{"formula": "ferroelectric orthorhombic HfO₂", "case": "complex formed by an Al substitutional on Hf and an Y substitutional on Hf, charge -1, spin 1/2, about C1 symmetry, nucleus: Hf with 7 O at 2.06 to 2.22 Å, 3.58 Å from the atom with the most spin", "xc": "HSE", "remark": "this charge is never the stable one; the electron may be partly the host's own; the isotropic part lacks core polarization", "¹⁷⁷Hf isotropic hyperfine parameter a_iso [MHz]": -8.67, "axial part (A∥ − A_iso)/2 of the ¹⁷⁷Hf hyperfine tensor [MHz]": 0.26}